First-principles data

compound & space group & case & method & computed band gap [eV] \\
\hline
ZrHfSe4 & C2/m & ultrathin sheet, 2L & HSE06@PBE & 1.10 \\
HfTi2SiO8 & C222 & - & DFT-PBE & 2.15 \\